Relaxed structures from a DFT study of a C vacancy near the interface of SiO2 on 4H-SiC(11-20)

They can include metastable forms and reference structures, such as a clean host or a free molecule. Learned potentials proposed many of the starting structures, and made any amorphous part.

A periodic cell (C79H4O57Si106, charge -1, net moment 1 μB), relaxed in HSE06:
246
Lattice="10.6618 0 0 0 10.0772 0 0.455 0.5969 26.1351" pbc="T T T"
C 8.083 2.118 0.543
Si 2.781 0.155 0.642
C 2.804 2.079 0.602
C 6.396 9.522 0.625
Si 8.098 0.213 0.736
Si 4.549 5.191 0.746
C 4.529 7.079 0.671
Si 6.322 7.623 0.682
Si 1.002 2.64 0.787
Si 6.309 2.729 0.791
C 0.912 4.536 0.792
C 6.313 4.599 0.839
Si 9.899 5.356 0.804
C 10.03 7.226 0.751
C 1.059 9.518 0.765
Si 1.155 7.674 0.907
Si 0.109 0.175 2.242
Si 5.429 0.15 2.177
Si 3.675 2.67 2.207
Si 8.999 2.732 2.156
C 7.251 7.11 2.233
Si 9.027 7.775 2.248
C 3.654 9.619 2.208
C 8.997 9.661 2.241
C 5.439 2.038 2.271
C 0.098 2.059 2.274
C 3.659 4.554 2.258
C 9.002 4.623 2.275
Si 1.887 5.165 2.305
Si 7.226 5.227 2.33
Si 3.698 7.715 2.266
C 1.964 7.035 2.382
C 8.111 2.09 3.726
C 6.339 9.619 3.732
Si 2.782 0.17 3.766
Si 8.109 0.198 3.773
C 2.772 2.062 3.754
Si 0.99 2.686 3.814
Si 6.328 2.684 3.799
C 0.989 4.567 3.824
C 6.318 4.574 3.822
Si 4.55 5.202 3.805
Si 9.883 5.217 3.812
C 4.593 7.102 3.784
C 9.896 7.118 3.786
Si 1.017 7.723 3.837
Si 6.359 7.735 3.778
C 1.009 9.614 3.774
Si 0.117 0.179 5.324
Si 5.448 0.17 5.298
C 0.107 2.067 5.339
C 5.443 2.062 5.325
Si 3.662 2.686 5.314
Si 8.995 2.698 5.302
C 3.654 4.576 5.331
C 8.975 4.584 5.315
C 1.905 7.103 5.349
C 7.235 7.107 5.312
Si 3.68 7.726 5.322
Si 9.007 7.737 5.323
C 3.674 9.616 5.3
C 8.998 9.629 5.302
Si 1.885 5.206 5.356
Si 7.199 5.21 5.351
Si 8.118 0.18 6.848
C 2.78 2.066 6.848
C 8.11 2.071 6.84
Si 9.882 5.208 6.833
C 4.569 7.098 6.845
C 9.905 7.109 6.841
C 6.341 9.618 6.834
Si 2.788 0.172 6.852
Si 1.002 2.699 6.89
Si 6.329 2.692 6.869
C 0.987 4.579 6.857
C 6.292 4.58 6.878
Si 4.499 5.205 6.898
Si 1.018 7.744 6.872
Si 6.344 7.727 6.851
C 1.01 9.63 6.852
C 8.986 4.577 8.336
C 5.445 2.071 8.402
C 10.801 2.082 8.439
Si 3.65 2.694 8.405
Si 9.024 2.697 8.384
Si 7.234 5.207 8.385
C 1.914 7.147 8.384
C 7.252 7.103 8.368
Si 3.687 7.724 8.379
Si 9.028 7.738 8.382
C 3.687 9.612 8.379
C 9.018 9.627 8.373
Si 5.454 10.251 8.384
Si 10.798 10.268 8.409
C 3.564 4.58 8.455
Si 1.674 5.268 8.505
Si 10.095 5.224 9.721
C 2.81 2.033 9.927
C 8.136 2.063 9.919
Si 6.359 2.683 9.937
C 6.372 4.571 9.921
Si 4.577 5.192 9.935
C 4.603 7.087 9.892
C 9.936 7.125 9.893
Si 1.046 7.736 9.933
Si 6.376 7.72 9.905
C 1.028 9.623 9.939
C 6.359 9.612 9.91
Si 2.802 10.235 9.928
Si 8.137 10.245 9.914
Si 1.051 2.757 10.055
Si 3.705 2.663 11.439
Si 9.056 2.69 11.439
C 9.178 4.577 11.357
Si 1.979 5.092 11.435
Si 7.345 5.199 11.411
C 1.955 7.064 11.446
C 7.312 7.093 11.421
Si 3.718 7.686 11.425
Si 9.08 7.722 11.432
C 9.029 9.608 11.441
Si 5.464 10.237 11.45
C 5.479 2.048 11.484
C 3.776 4.535 11.489
C 3.702 9.581 11.455
Si 10.806 10.241 11.482
C 10.791 2.035 11.561
C 2.769 2.016 12.919
Si 10.022 5.215 12.917
C 4.691 7.02 12.888
Si 6.422 7.724 12.934
C 8.124 2.042 12.975
Si 6.376 2.678 13.024
C 6.465 4.561 12.988
Si 4.668 5.145 12.994
C 9.993 7.097 12.973
Si 1.117 7.714 12.989
C 1.034 9.592 13.007
C 6.34 9.615 12.976
Si 2.796 10.213 12.985
Si 8.119 10.22 12.967
Si 1.05 2.706 13.078
C 1.135 4.597 13.071
Si 3.615 2.585 14.425
Si 9.023 2.722 14.414
C 9.1 4.6 14.437
Si 3.899 7.666 14.38
C 9.022 9.543 14.447
Si 7.35 5.287 14.466
C 7.306 7.147 14.483
C 2.118 7.189 14.522
Si 9.066 7.686 14.491
C 3.752 9.509 14.481
Si 10.731 10.199 14.497
C 5.402 2.031 14.557
C 10.76 2.017 14.604
C 3.789 4.485 14.579
Si 2.046 5.308 14.584
Si 5.483 10.209 14.561
H 8.527 9.912 15.351
H 2.929 2.086 15.635
O 4.802 7.253 15.72
O 6.493 4.987 15.829
O 1.023 5.051 15.832
O 9.75 6.911 15.817
O 3.092 9.463 15.789
O 6.239 9.454 15.817
O 8.477 2.35 15.938
O 5.522 2.673 15.86
Si 10.077 5.305 15.871
Si 6.335 7.809 15.946
Si 1.818 8.394 15.937
O 0.592 9.446 15.851
O 0.357 2.412 15.997
Si 5.049 4.265 15.965
Si 9.7 2.817 16.917
O 9.635 4.435 17.182
O 1.69 7.618 17.343
O 4.426 4.594 17.411
O 6.96 7.488 17.42
O 9.66 2.1 18.332
Si 1.724 7.803 18.936
Si 7.167 8.111 18.906
Si 4.569 4.29 18.975
O 8.597 8.879 18.989
O 3.286 8.075 19.248
O 5.854 9.03 19.153
O 3.975 2.849 19.305
O 0.612 8.911 19.342
O 6.123 4.314 19.389
O 3.769 10.467 19.625
O 1.401 6.479 19.822
Si 9.324 2.136 19.901
O 3.761 5.36 19.851
Si 4.411 9.036 19.867
Si 9.829 9.223 20
O 7.206 7.067 20.134
O 7.78 2.467 20.185
Si 3.315 1.759 20.259
O 1.72 1.971 20.276
O 9.698 0.681 20.442
O 10.191 3.222 20.719
Si 6.88 3.701 20.678
Si 2.483 5.716 20.764
Si 1.006 2.99 21.307
O 1.784 4.4 21.367
O 7.736 4.877 21.357
O 9.731 8.445 21.404
O 4.589 8.669 21.429
Si 7.177 6.367 21.589
O 3.73 1.797 21.816
O 5.819 3.248 21.782
O 3.028 6.615 22.001
O 5.662 6.391 22.168
Si 4.403 7.384 22.391
Si 5.001 2.219 22.696
O 8.113 7.03 22.723
O 1.008 2.339 22.796
Si 8.987 8.379 22.827
O 5.899 0.938 23.022
O 7.986 9.597 23.149
O 4.375 7.892 23.919
Si 7.191 0.672 23.956
O 8.073 2.033 23.963
O 10.123 8.298 23.981
O 4.516 2.914 24.056
O 10.026 3.777 24.076
Si 0.846 3.15 24.184
O 2.212 4.033 24.365
O 7.579 4.561 24.467
Si 8.633 3.31 24.785
Si 3.622 3.67 25.151
Si 3.939 8.35 25.397
Si 10.283 8.985 25.429
O 6.47 10.474 25.407
Si 7.748 5.791 25.539
O 7.425 7.41 25.487
O 3.852 9.987 25.502
O 9.125 10.113 25.546
O 0.751 2.459 25.647
O 4.301 5.094 25.558
O 0.943 9.963 25.558
O 9.358 5.651 25.701
O 2.449 7.75 25.718
H 5.996 2.892 25.757
H 1.892 5.531 26.057

A periodic cell (C79H4O57Si106, charge -1, net moment 1 μB), relaxed in HSE06:
246
Lattice="10.6618 0 0 0 10.0772 0 0.455 0.5969 26.1351" pbc="T T T"
C 8.124 2.106 0.545
Si 2.819 0.141 0.635
C 2.847 2.066 0.592
C 6.435 9.512 0.624
Si 8.137 0.2 0.737
Si 4.594 5.178 0.742
C 4.571 7.067 0.668
Si 6.364 7.612 0.682
Si 1.044 2.625 0.779
Si 6.351 2.717 0.791
C 0.957 4.521 0.787
C 6.359 4.587 0.844
Si 9.944 5.341 0.815
C 10.069 7.211 0.756
C 1.097 9.503 0.757
Si 1.194 7.66 0.907
Si 5.468 0.137 2.176
Si 0.147 0.159 2.235
Si 3.719 2.656 2.197
Si 9.042 2.718 2.158
C 7.293 7.098 2.235
C 3.693 9.605 2.201
C 9.034 9.647 2.243
C 0.14 2.042 2.263
C 5.482 2.025 2.269
C 3.709 4.54 2.251
C 9.052 4.61 2.292
Si 1.936 5.149 2.298
Si 7.275 5.214 2.335
Si 3.74 7.701 2.263
Si 9.069 7.76 2.255
C 2.006 7.02 2.382
C 2.814 2.046 3.74
C 8.153 2.077 3.729
C 6.376 9.605 3.732
Si 2.819 0.155 3.757
Si 8.146 0.184 3.775
Si 1.033 2.668 3.797
Si 6.372 2.672 3.798
C 1.046 4.548 3.816
C 6.377 4.562 3.831
Si 4.606 5.188 3.795
Si 9.941 5.201 3.833
C 4.636 7.088 3.781
C 9.938 7.103 3.797
Si 1.059 7.705 3.839
Si 6.402 7.721 3.782
C 1.048 9.595 3.766
Si 0.15 0.152 5.314
Si 5.481 0.157 5.295
C 0.145 2.04 5.309
C 5.484 2.05 5.321
Si 3.705 2.672 5.298
Si 9.039 2.683 5.306
C 3.723 4.561 5.319
Si 1.946 5.189 5.345
C 7.277 7.093 5.319
Si 3.72 7.711 5.319
Si 9.047 7.721 5.337
C 3.707 9.601 5.292
C 9.03 9.613 5.307
C 9.05 4.569 5.353
Si 7.28 5.197 5.357
C 1.946 7.082 5.352
C 2.807 2.048 6.822
C 8.144 2.063 6.843
Si 1.027 2.672 6.847
C 1.047 4.554 6.837
C 4.607 7.089 6.845
C 1.036 9.591 6.842
C 6.367 9.605 6.834
Si 2.807 10.231 6.837
Si 8.144 0.167 6.852
Si 6.374 2.681 6.864
C 6.413 4.57 6.888
Si 4.622 5.197 6.86
Si 9.953 5.194 6.9
C 9.933 7.092 6.866
Si 1.052 7.701 6.883
Si 6.379 7.715 6.857
C 10.783 2.021 8.352
C 5.471 2.053 8.384
Si 3.695 2.678 8.365
Si 9.043 2.693 8.398
C 3.736 4.557 8.36
Si 1.925 5.106 8.43
Si 7.313 5.203 8.444
C 1.927 7.075 8.407
C 7.265 7.095 8.393
Si 3.691 7.707 8.374
Si 9.041 7.712 8.408
C 3.69 9.601 8.369
C 9.018 9.603 8.383
Si 5.464 10.239 8.374
Si 10.794 10.232 8.376
C 9.139 4.578 8.477
Si 1.008 2.767 9.839
C 2.781 2.052 9.87
C 8.116 2.069 9.921
Si 6.339 2.692 9.932
C 6.349 4.579 9.943
Si 4.553 5.204 9.914
C 4.585 7.098 9.901
C 9.932 7.114 9.941
Si 1.033 7.744 9.93
Si 6.361 7.727 9.916
C 1.01 9.63 9.918
C 6.341 9.619 9.915
Si 2.781 10.249 9.899
Si 8.121 10.249 9.913
Si 10.124 5.205 10.117
Si 3.614 2.702 11.399
C 3.549 4.585 11.396
Si 1.68 5.297 11.424
C 7.269 7.112 11.445
Si 3.684 7.728 11.423
C 3.664 9.618 11.442
Si 5.42 10.27 11.439
C 5.409 2.089 11.463
C 10.762 2.104 11.48
Si 8.994 2.705 11.46
C 8.996 4.582 11.503
Si 7.236 5.214 11.469
C 1.913 7.169 11.48
Si 9.044 7.744 11.459
C 8.997 9.634 11.45
Si 10.773 10.286 11.453
C 2.7 2.051 12.89
C 4.621 7.047 12.89
Si 6.357 7.752 12.939
C 8.05 2.062 12.99
Si 0.981 2.747 13.034
Si 6.292 2.704 13.017
C 6.306 4.587 13.005
Si 4.503 5.171 12.963
Si 9.907 5.238 12.999
C 9.932 7.125 13.014
Si 1.048 7.777 13.012
C 0.973 9.648 13.003
C 6.281 9.645 12.972
Si 2.74 10.25 12.967
Si 8.062 10.243 12.972
C 1.03 4.638 13.09
Si 3.528 2.611 14.407
Si 8.937 2.748 14.438
Si 3.828 7.699 14.381
C 5.318 2.061 14.544
C 8.974 4.63 14.502
Si 7.225 5.322 14.486
C 2.047 7.229 14.533
C 7.227 7.183 14.493
Si 8.989 7.721 14.521
C 3.689 9.543 14.466
C 8.959 9.576 14.458
Si 10.667 10.245 14.494
C 10.686 2.064 14.573
C 3.672 4.515 14.575
Si 1.941 5.345 14.6
Si 5.416 10.242 14.553
H 8.465 9.96 15.358
H 2.846 2.096 15.61
O 4.725 7.299 15.728
O 5.449 2.718 15.836
O 0.914 5.112 15.847
O 3.03 9.514 15.774
O 6.167 9.495 15.817
O 6.373 5.048 15.855
Si 9.966 5.342 15.92
O 9.646 6.949 15.863
Si 1.76 8.443 15.94
O 0.532 9.494 15.851
O 8.437 2.348 15.971
O 0.315 2.477 15.958
Si 4.942 4.297 15.959
Si 6.26 7.851 15.953
Si 9.675 2.833 16.924
O 9.572 4.445 17.229
O 1.654 7.666 17.346
O 4.32 4.595 17.413
O 6.903 7.534 17.42
O 9.711 2.093 18.329
Si 1.715 7.822 18.941
Si 7.143 8.147 18.907
Si 4.531 4.283 18.969
O 8.59 8.887 18.984
O 3.292 8.049 19.238
O 5.841 9.081 19.168
O 4.016 2.809 19.296
O 6.09 4.353 19.36
O 0.613 8.939 19.359
O 3.685 10.44 19.639
O 1.38 6.5 19.826
Si 9.319 2.141 19.887
O 3.706 5.314 19.872
Si 4.39 9.038 19.869
Si 9.819 9.232 20.002
O 7.77 2.498 20.103
O 7.179 7.098 20.129
Si 3.308 1.761 20.262
O 1.723 2.03 20.269
O 9.665 0.688 20.449
Si 6.871 3.721 20.627
O 10.166 3.218 20.736
Si 2.445 5.728 20.78
Si 0.986 3.01 21.318
O 7.731 4.891 21.312
O 1.719 4.441 21.409
O 9.73 8.444 21.401
O 4.582 8.668 21.429
Si 7.169 6.375 21.572
O 5.836 3.24 21.747
O 3.745 1.794 21.813
O 3.016 6.628 22.004
O 5.654 6.381 22.151
Si 4.403 7.38 22.387
Si 5.028 2.22 22.677
O 8.108 7.026 22.711
O 1.023 2.328 22.793
Si 8.995 8.367 22.829
O 5.928 0.943 23.015
O 8.002 9.589 23.157
O 4.402 7.88 23.917
Si 7.214 0.672 23.956
O 8.107 2.027 23.964
O 4.56 2.921 24.04
O 10.135 8.276 23.98
O 10.063 3.772 24.081
Si 0.882 3.139 24.183
O 2.25 4.019 24.36
O 7.62 4.555 24.469
Si 8.671 3.301 24.788
Si 3.663 3.661 25.143
Si 3.976 8.335 25.397
Si 10.317 8.965 25.427
O 6.502 10.47 25.409
Si 7.792 5.78 25.545
O 7.47 7.398 25.489
O 0.981 9.939 25.549
O 3.889 9.972 25.496
O 9.166 10.101 25.549
O 0.792 2.442 25.641
O 4.344 5.084 25.554
O 9.399 5.633 25.715
O 2.489 7.732 25.721
H 6.038 2.888 25.754
H 1.929 5.519 26.049

A periodic cell (C79H4O57Si106, charge -2), relaxed in HSE06:
246
Lattice="10.6618 0 0 0 10.0772 0 0.455 0.5969 26.1351" pbc="T T T"
C 8.081 2.09 0.55
C 2.804 2.05 0.604
C 6.394 9.493 0.636
Si 2.779 0.123 0.655
Si 8.096 0.183 0.749
C 4.527 7.05 0.684
Si 6.32 7.593 0.697
Si 1.001 2.609 0.797
Si 6.306 2.7 0.803
C 0.912 4.505 0.814
Si 4.545 5.162 0.768
Si 9.898 5.324 0.826
C 10.028 7.194 0.763
C 1.058 9.485 0.776
C 6.31 4.569 0.853
Si 1.154 7.64 0.928
Si 5.425 0.118 2.19
Si 3.672 2.638 2.219
Si 8.998 2.701 2.169
C 7.248 7.079 2.243
C 3.652 9.586 2.216
C 8.995 9.629 2.248
Si 0.108 0.139 2.257
C 0.097 2.024 2.275
C 5.436 2.006 2.275
C 3.656 4.521 2.274
C 9.001 4.592 2.291
Si 1.883 5.13 2.343
Si 7.223 5.195 2.349
Si 3.694 7.682 2.286
Si 9.026 7.742 2.267
C 1.96 7 2.401
C 8.106 2.058 3.728
C 6.335 9.586 3.738
Si 2.777 0.135 3.779
Si 8.106 0.166 3.784
C 2.768 2.027 3.756
Si 0.987 2.652 3.823
Si 6.324 2.653 3.808
C 6.313 4.543 3.833
Si 4.54 5.168 3.832
Si 9.885 5.182 3.839
C 4.588 7.068 3.798
C 9.893 7.084 3.8
Si 6.354 7.702 3.795
C 1.008 9.571 3.781
C 0.989 4.532 3.862
Si 1.016 7.68 3.869
Si 0.117 0.131 5.337
Si 5.438 0.139 5.306
C 0.105 2.017 5.325
C 5.436 2.03 5.324
Si 3.655 2.655 5.325
Si 9 2.669 5.304
C 8.978 4.554 5.331
C 7.229 7.076 5.322
Si 3.669 7.686 5.346
Si 9.004 7.701 5.344
C 3.668 9.579 5.306
C 8.993 9.593 5.307
C 3.645 4.539 5.35
Si 1.87 5.158 5.442
Si 7.203 5.179 5.365
C 1.899 7.056 5.379
Si 8.108 0.158 6.846
C 8.102 2.048 6.827
C 6.334 9.589 6.832
C 2.777 2.03 6.851
Si 0.992 2.672 6.876
Si 6.328 2.672 6.865
C 0.973 4.528 6.945
C 6.289 4.557 6.872
Si 4.492 5.167 6.924
Si 9.895 5.17 6.871
C 4.555 7.065 6.862
C 9.894 7.074 6.86
Si 1.023 7.658 6.935
Si 6.325 7.699 6.86
C 1.01 9.563 6.856
Si 2.779 10.212 6.863
C 8.948 4.565 8.344
C 5.465 2.039 8.392
C 10.759 1.998 8.364
Si 3.684 2.682 8.394
Si 9.014 2.686 8.367
Si 7.217 5.193 8.382
C 7.235 7.089 8.374
Si 3.643 7.664 8.404
Si 9.005 7.729 8.385
C 3.683 9.57 8.38
C 8.997 9.608 8.366
Si 5.449 10.226 8.381
Si 10.781 10.221 8.383
C 3.635 4.539 8.465
C 1.885 7.044 8.46
Si 1.608 4.981 8.915
Si 1.102 2.743 9.803
Si 9.996 5.275 9.761
C 2.845 2 9.905
C 8.133 2.071 9.907
Si 6.362 2.693 9.924
C 6.381 4.578 9.932
Si 4.593 5.184 9.927
C 4.603 7.086 9.908
C 9.898 7.174 9.908
Si 1.035 7.744 9.937
Si 6.366 7.724 9.907
C 1.024 9.634 9.925
C 6.358 9.616 9.912
Si 2.811 10.224 9.916
Si 8.132 10.257 9.904
Si 2.039 5.284 11.34
C 10.83 2.145 11.443
Si 3.701 2.696 11.412
Si 9.063 2.736 11.403
C 9.123 4.617 11.375
Si 7.327 5.227 11.419
C 7.305 7.126 11.43
Si 3.734 7.735 11.429
Si 9.066 7.778 11.43
C 9.034 9.665 11.44
Si 5.469 10.271 11.441
Si 10.816 10.313 11.436
C 5.481 2.08 11.475
C 3.787 4.57 11.492
C 1.972 7.184 11.48
C 3.718 9.615 11.458
C 2.772 2.061 12.898
Si 10.018 5.271 12.885
C 4.694 7.057 12.896
Si 6.42 7.765 12.932
C 8.136 2.088 12.956
Si 6.381 2.719 13.006
Si 1.062 2.776 12.991
C 6.455 4.599 13
C 1.141 4.667 12.961
Si 4.67 5.179 12.985
C 9.993 7.155 12.968
Si 1.112 7.796 12.987
C 1.027 9.672 12.989
C 6.346 9.658 12.974
Si 2.798 10.262 12.97
Si 8.123 10.27 12.958
Si 3.613 2.63 14.401
Si 9.029 2.78 14.387
C 9.1 4.655 14.421
Si 3.896 7.715 14.374
C 9.028 9.599 14.443
C 5.405 2.076 14.541
C 10.766 2.088 14.548
Si 7.347 5.333 14.46
Si 2.043 5.363 14.514
C 2.113 7.249 14.515
C 7.308 7.195 14.484
Si 9.068 7.74 14.483
C 3.753 9.558 14.474
Si 5.485 10.255 14.549
Si 10.735 10.269 14.474
C 3.778 4.53 14.565
H 8.531 9.968 15.346
H 2.94 2.124 15.615
O 4.795 7.303 15.722
O 5.527 2.725 15.841
O 6.486 5.042 15.829
O 1.019 5.089 15.757
Si 10.08 5.357 15.839
O 9.755 6.964 15.813
O 0.603 9.518 15.834
O 3.1 9.51 15.789
O 6.236 9.501 15.815
O 8.501 2.402 15.922
O 0.382 2.477 15.949
Si 5.042 4.312 15.944
Si 6.331 7.856 15.935
Si 1.817 8.451 15.923
Si 9.734 2.871 16.883
O 9.669 4.487 17.165
O 1.687 7.675 17.335
O 4.42 4.619 17.402
O 6.95 7.531 17.416
O 9.708 2.149 18.302
Si 1.728 7.823 18.927
Si 7.164 8.134 18.904
Si 4.566 4.297 18.957
O 8.6 8.893 18.997
O 5.857 9.057 19.175
O 3.993 2.843 19.284
O 3.294 8.073 19.255
O 6.115 4.332 19.386
O 0.621 8.928 19.357
O 3.745 10.466 19.633
O 3.747 5.349 19.847
O 1.401 6.49 19.804
Si 9.342 2.166 19.863
Si 4.408 9.045 19.877
Si 9.833 9.244 20.001
O 7.793 2.492 20.131
O 7.201 7.076 20.122
Si 3.318 1.775 20.252
O 1.727 2.005 20.269
O 9.706 0.711 20.411
O 10.192 3.243 20.712
Si 6.887 3.707 20.658
Si 2.475 5.729 20.755
Si 1.004 3.009 21.308
O 7.737 4.885 21.341
O 1.77 4.425 21.376
O 9.735 8.483 21.413
O 4.585 8.681 21.441
Si 7.176 6.374 21.575
O 3.739 1.816 21.806
O 5.849 3.228 21.774
O 3.026 6.628 21.988
O 5.661 6.397 22.155
Si 4.402 7.387 22.395
Si 5.012 2.221 22.695
O 8.12 7.03 22.703
O 1.008 2.344 22.789
Si 8.987 8.381 22.834
O 5.892 0.931 23.033
O 7.973 9.587 23.156
O 4.37 7.872 23.928
Si 7.184 0.661 23.971
O 8.07 2.018 23.969
O 4.522 2.924 24.047
O 10.117 8.282 23.988
O 10.023 3.756 24.081
Si 0.847 3.138 24.191
O 2.214 4.018 24.37
O 7.58 4.543 24.475
Si 8.633 3.29 24.802
Si 3.622 3.651 25.162
Si 3.936 8.32 25.415
Si 10.281 8.957 25.446
O 6.466 10.452 25.417
O 7.422 7.382 25.495
O 3.849 9.957 25.509
O 0.755 2.436 25.645
O 4.298 5.074 25.573
Si 7.746 5.764 25.559
O 0.939 9.934 25.568
O 9.12 10.086 25.553
O 9.356 5.619 25.718
O 2.446 7.72 25.732
H 5.997 2.872 25.761
H 1.898 5.509 26.088
